Computed values

r²SCAN with HSE06 band edges run on CaZnF4 (I41/a), interstitial H finished: transition level above valence band (+1/-1) = 5.40 eV, transition level below conduction band (+1/-1) = 2.35 eV
r²SCAN with HSE06 band edges run on Au2SrO4 (I41/a, no. 88), antisite Au on the Sr sublattice finished: transition level above valence band (0/-1) = 2.00 eV, transition level below conduction band (0/-1) = 1.25 eV
HSE06 run on SrTeO4 (Pbcn), interstitial H finished: transition level above valence band (+1/-1) = 3.22 eV, transition level below conduction band (+1/-1) = 1.10 eV
HSE06 run on indium gallium zinc oxide (P2/m, no. 10), pair made of a Mg-for-Zn substitution and a N-for-O substitution, chemically ordered alloy (remark: Mg_Zn–N_O(+5) has rearranged away from the named sites; Mg_Zn–N_O(+5) may not be converged; Mg_Zn–N_O(+4) has rearranged away from the named sites; Mg_Zn–N_O(+4) may not be converged) finished: transition level above valence band (+5/+4) = 0.31 eV, transition level below conduction band (+5/+4) = 2.67 eV
r²SCAN with HSE06 band edges run on CuPt-ordered Ga0.5Al0.5As, antisite As on the Al sublattice finished: transition level above valence band (+2/+1) = 0.54 eV, transition level below conduction band (+2/+1) = 1.18 eV, transition level above valence band (+1/0) = 0.97 eV, transition level below conduction band (+1/0) = 0.74 eV
r²SCAN with HSE06 band edges run on moganite (silicon(IV) oxide) (C2/c, no. 15), native Si interstitial (remark: further charges may be stable) finished: transition level above valence band (-1/-2) = 6.39 eV, transition level below conduction band (-1/-2) = 1.38 eV
HSE06 run on ordered Hf0.5Zr0.5O2 (Pc, no. 7), pair made of a Ta-for-Hf substitution and interstitial H, chemically ordered alloy (remark: some electrons of Ta_Hf–H_i(-3) may be the host's own; some electrons of Ta_Hf–H_i(-5) may be the host's own; Ta_Hf–H_i(-5) may not be converged) finished: transition level above valence band (-3/-5) = 5.43 eV, transition level below conduction band (-3/-5) = 0.15 eV
HSE06 run on Bi3B5O12 (Pnma, no. 62), F-for-O substitution, Wyckoff 4c, x = 0.34, y = 0.25, z = 0.15 (remark: further charges may be stable) finished: transition level above valence band (+1/-1) = 3.95 eV, transition level below conduction band (+1/-1) = 0.75 eV
r²SCAN with HSE06 band edges run on zinc-blende boron monoarsenide, Si-for-B substitution (remark: further charges may be stable) finished: transition level above valence band (+1/0) = 1.79 eV, transition level below conduction band (+1/0) = 0.04 eV
r²SCAN with HSE06 band edges run on HfK2H6 (P-62m, no. 189), Sc-for-Hf substitution (remark: further charges may be stable) finished: transition level above valence band (+1/-1) = 2.30 eV, transition level below conduction band (+1/-1) = 2.58 eV
r²SCAN+rVV10 with HSE06 band edges run on 3R-molybdenum sulfoselenide, N-for-S substitution finished: transition level above valence band (0/-1) = 0.08 eV, transition level below conduction band (0/-1) = 1.29 eV
HSE06 run on olivine-type Mg2GeS4, Fe-for-Mg substitution, Wyckoff position 4a (0, 0, 0) finished: transition level above valence band (+1/0) = 0.79 eV, transition level below conduction band (+1/0) = 2.70 eV, transition level above valence band (0/-1) = 3.46 eV, transition level below conduction band (0/-1) = 0.04 eV
HSE06 run on monoclinic diarsenic tritelluride, interstitial H finished: transition level above valence band (+1/-1) = 0.40 eV, transition level below conduction band (+1/-1) = 0.34 eV
r²SCAN+rVV10 with HSE06 band edges run on kesterite SnZnAg2Te4, Sr-for-Ag substitution, Wyckoff 2c, x = 0, y = 0.5, z = 0.25 finished: transition level above valence band (+1/0) = 0.87 eV, transition level below conduction band (+1/0) = 0.01 eV
r²SCAN+rVV10 with HSE06 band edges run on ZnBa2Sb2 (Ibam, no. 72), Li-for-Zn substitution finished: transition level above valence band (0/-1) = 0.02 eV, transition level below conduction band (0/-1) = 0.78 eV
HSE06 run on Cu2Ga2TeS3 (C2), Cu vacancy finished: transition level above valence band (0/-1) = 0.05 eV, transition level below conduction band (0/-1) = 1.72 eV
HSE06 run on 2H-tungsten(IV) selenide, pair made of an O-for-Se substitution and interstitial H finished: transition level above valence band (+1/0) = 1.31 eV, transition level below conduction band (+1/0) = 0.13 eV, transition level above valence band (0/-1) = 1.42 eV, transition level below conduction band (0/-1) = 0.03 eV
DD-RSH-CAM run on t-zirconium(IV) oxide, interstitial Cr (remark: further charges may be stable) finished: transition level above valence band (+5/+3) = 1.80 eV, transition level below conduction band (+5/+3) = 4.86 eV, transition level above valence band (+3/+1) = 4.99 eV, transition level below conduction band (+3/+1) = 1.67 eV, transition level above valence band (+1/0) = 6.06 eV, transition level below conduction band (+1/0) = 0.60 eV
r²SCAN with HSE06 band edges run on ScBi3O6 (R-3, no. 148), interstitial H finished: transition level above valence band (+1/-1) = 2.50 eV, transition level below conduction band (+1/-1) = 0.96 eV
r²SCAN with HSE06 band edges run on ordered AgSn0.5Ge0.5S2 (Pmn21, no. 31), antisite Sn on the Ge sublattice finished: transition level above valence band (0/-2) = 1.83 eV, transition level below conduction band (0/-2) = 0.36 eV
HSE06 run on AlGaInSb3 (Imm2, no. 44), Mg-for-Ga substitution finished: transition level above valence band (0/-1) = 0.02 eV, transition level below conduction band (0/-1) = 0.93 eV
DD-RSH-CAM run on β-stannous sulfide (Cmcm, no. 63), native Sn interstitial (remark: further charges may be stable; By its imaginary polar vibration the perfect crystal would distort at 0 K, and these numbers are for the undistorted form) finished: transition level above valence band (+2/+1) = 0.42 eV, transition level below conduction band (+2/+1) = 0.00 eV, transition level above valence band (+1/0) = 0.42 eV, transition level below conduction band (+1/0) = 0.00 eV
r2SCAN run on gallium mononitride, pair made of a B-for-Ga substitution and a Li-for-Ga substitution finished: transition level above valence band (0/-1) = 0.23 eV, transition level above valence band (-1/-2) = 0.88 eV
HSE06 run on chalcopyrite In0.5Ga0.5P, Mg-for-In substitution finished: transition level above valence band (0/-1) = 0.04 eV, transition level below conduction band (0/-1) = 1.93 eV